Sr3GaO (space group Pm-3m)
functional: PBEsol+D3(BJ)
D(E) averaged from about 0.4 eV below to about 0.4 eV above E_F: 0.678 states/eV per atom

Y2In3 (space group Fdd2)
functional: N12
D(E) averaged from about 0.4 eV below to about 0.4 eV above E_F: 0.722 states/eV per atom

Sb2OSTe (space group C2/m)
functional: SevenNet-0+D3(BJ) (machine-learned potential)
atomic volume: 23.8 Å³ per atom

Hf3Ge3N8 (space group C2), Ga substituting for Ge (site 1 of 2), 1 in 6
functional: DFT-HSE06
remark: doubtful: it includes the strain energy of another functional's geometry
energy of substitution: 0.78 eV

Au4Zn (space group R-3m)
functional: vdW-DF2
D(E) averaged from about 0.2 eV below to about 0.2 eV above E_F: 0.300 states/eV per atom

K3In2Br5 (space group I4/mmm), (110) surface, 9.8 Å film
functional: DFT-r2SCAN
computed min. direct gap: 2.429 eV

CaNi4Al8 (space group C2/m), neutral aluminum-site vacancy (14-fold site), 26 atoms per supercell, pure elements as reference
functional: MACE-MPA-0 (machine-learned potential)
defect formation energy: 1.59 eV

YAgCu (space group I4mm), strontium substituting for yttrium, 1/9 substitution
functional: PET-OMat-S (machine-learned potential)
energy of substitution: 1.05 eV

Nd2O2S (space group P-3m1), (10-11) surface, 6.0 Å film
functional: DFT-PBEsol
γ_surf: 1.30 J m-2

Pt3Ag4 (space group R3), gold substituting for silver (site 1 of 2), 1/16 substitution
functional: DFT-r2SCAN
a-axis length: 7.521 Å
lattice parameter c: 6.977 Å
average distance from the dopant site to its 12 nearest neighbors: 2.854 Å
atomic volume change ΔΩ/Ω_0: 0.070 %

LiSr4Fe3O12 (space group Im-3m), neutral iron-site vacancy, periodic cell with 40 atoms
functional: r2SCAN+rVV10
D(E) averaged from about 0.4 eV below to about 0.4 eV above E_F: 0.402 states/eV per atom
spin polarization near the Fermi level: -37.24 %
total spin magnetic moment of the cell: 17.68 μ_B
maximum site-projected spin moment: 2.611 μ_B

RuRhPt2Al4 (space group P4mm), neutral platinum-site vacancy (next to 8 Al, 5 Pt and 1 Ru), periodic cell with 32 atoms
functional: AM05
D(E) averaged from about 0.4 eV below to about 0.4 eV above E_F: 0.317 states/eV per atom

CaV2O6 (calcium metavanadate) (space group C2/c), (001) surface, 11.1 Å slab
functional: DFT-HSE06
γ_surf: 0.57 J m-2

hexagonal YH3O3
functional: DFT-HSE06
computed electronic band gap: 5.58 eV

Ca4Zn4AsP3H4 (space group Cm)
functional: DFT-PBEsol
E_f: -0.72 eV/atom

Zr5AlSb3 (space group P63/mcm), Si substituting for Al, 1 in 4
functional: DFT-HSE06
D(E) averaged from about 0.4 eV below to about 0.4 eV above E_F: 0.355 states/eV per atom